Simulation summary

Q: What does r2SCAN+rVV10 give for the etch step *GeF + HF(g) → *GeF-F + H (on 1 O) (HF splitting its H-F bond) on rutile-type GeO$_{2}$(110) bearing 5.6 terminal F/nm² and 5.6 bridging F/nm² after fluorination (1.07 nm² supercell) (remark: not checked against measurements; other bonds change too; sensitive to the slab's thickness)?
A: The activation energy from the adsorbed state is 2.17 eV, the ΔE‡ measured from the separated reactants is 1.81 eV and the back-reaction barrier is 0.62 eV.

Task: estimate the r2SCAN+rVV10 on rev-vdW-DF2 geometries result for an ordered monolayer of the thiol C6H6S (R-SH → RS* + ½ H2, R = phenyl) on bare β-Mo$_{2}$N-type tetragonal W$_{2}$N(001) (coverage 3.64 molecules nm⁻², 2 per surface cell) (remark: this kind of calculation missed its lab check; such changes were mostly too negative; a ring has leant over, and binds through its carbons).
Answer: work function change upon coating -0.95 eV

Q: What does HSE06-D3(BJ)//r2SCAN+rVV10 give for the etch step (*N)3Si(NH2) + HF(g) + NH3(g) → (*N)2SiF(NH2) + *NH + NH3(g) (HF breaking the Si-N back bond, with NH3 as the proton's relay) on amorphous Si$_{3}$N$_{4}$ surface terminated with 4.3 NH$_{2}$ and 4.3 NH per nm² (Si site with initial Si-N bond lengths of 1.73, 1.73, 1.79 and 1.79 Å, cleavage of the 1.79 Å bond, 1.16 nm² surface cell) (remark: not checked against measurements; a better way to the gas may need less; its edge-sharing tetrahedra may be unusually reactive; one patch of a glass that a learned potential made; one site of one small amorphous model; other bonds change too; the product has a lower form; the surface is metastable, as it has a lower form)?
A: The energy required to desorb the volatile reaction product is 0.32 eV.

Q: What does LAK on r2SCAN geometries give for an O atom (of a hydroxyl; neighbours Ga at 1.98 Å (which has 5 O), In at 2.11 Å (4 O); H at 0.984 Å; 0.98 Å from the defect) at interstitial H (charge -1; as a hydroxyl; nearest metals Ga at 2.4 Å, In at 2.6 Å, Ga at 2.6 Å, Ga at 2.9 Å and In at 3.2 Å) in indium gallium oxide (amorphous, 1 In per 5 Ga) (remark: such values missed their lab check; a learned potential made the glass; metals trap two of the electrons, and in HSE06 such forms are almost never as stable as charge +1; includes a lasting rearrangement of the glass; the sign means little, as η is near 1)?
A: The C_Q(¹⁷O) is -5.51 MHz and the asymmetry parameter of the nuclear quadrupole interaction is 0.86.

Task: estimate the HSE06 result for Li incorporated on the Ga sublattice paired with Li in an interstitial position in hexagonal GaN (charge +1, spin 1, about Cs symmetry, nucleus: N with 4 Ga at 1.93 to 1.95 Å, 2.98 Å from the atom with the most spin, mean of 2 alike).
Answer: integrated p spin density inside the atomic PAW sphere 0.043 electrons

Task: estimate the LDA result for the CdCl$_{2}$ (top)/HfSe$_{2}$ (bottom) bilayer with antiparallel alignment and AbC BaC stacking (stacking listed bottom to top, anions in uppercase, layers strained to a common in-plane lattice constant) (remark: not checked against measurements).
Answer: energy of the valence band top measured from the vacuum level above -5.588 eV and CB edge position vs. top vacuum level -5.218 eV

Q: What does rev-vdW-DF2 give for AlH(CH3) adsorbed on Al-terminated RuAl(100) precovered with 11.2 CO per nm² (1.07 nm² cell) (remark: the layer rearranges into a higher form than its reference, and a lower one may exist; an adsorbed state may be short-lived)?
A: The total net Bader charge summed over the adsorbate atoms is 0.95 e, the adsorption-induced work function shift Δφ is -0.08 eV and the highest harmonic wavenumber of the adsorbate is 3080 cm^-1.

Q: What does LAK on r2SCAN geometries give for α-Ga$_{2}$O$_{3}$:Al (R-3c) with 1.56% of Ga replaced by Al (6.5 × 10^20 cm^-3) (neutral dopants in a periodic supercell, undoped r2SCAN lattice parameters, without SOC) (remark: not checked against measurements)?
A: The number of mobile carriers per dopant in the bands of the host is 0.00.

Q: What does DD-PBE0 on HSE06 geometries give for Ge incorporated on the Al sublattice paired with H in an interstitial position in wurtzite AlN (charge +1, spin 1/2, about Cs symmetry, nucleus: Al with 4 N at 1.88 to 1.90 Å, 3.96 Å from the atom with the most spin) (remark: this charge is never the stable one)?
A: The e²qQ/h of ²⁷Al is 1.92 MHz and the site spin magnetisation (Voronoi-cell integration) is 0.012 electrons.

Q: What does DD-r2SCAN give for C incorporated on the As sublattice paired with the As vacancy in ZB AsGa (total magnetization (μB): 0 for q = 0, 1 for q = -1, metastable minimum for q = 0) (remark: one charge is never the lowest (negative U); such values missed their lab check)?
A: The emission FWHM at 0 K for hole capture in charge state -1 is 0.13 eV.

Task: estimate the optB88-vdW//rev-vdW-DF2 result for Rh(C$_{2}$H$_{4}$)* → Rh* + C$_{2}$H$_{4}$* on the Rh(100) surface (remark: this method puts whole depositions too far uphill).
Answer: reaction energy for separately adsorbed reactants and products 0.10 eV

Task: estimate the rev-vdW-DF2 result for the cleavage of adsorbed SiBrI$_{3}$ into adsorbed SiI$_{3}$ and one Br adatom on the Si-terminated (021) face of TiSi$_{2}$ in the C49 structure (lattice constants ordered a < c < b) (remark: not checked against measurements; the surface itself rearranges; an adsorbate has partly split).
Answer: reaction energy for separately adsorbed reactants and products -1.82 eV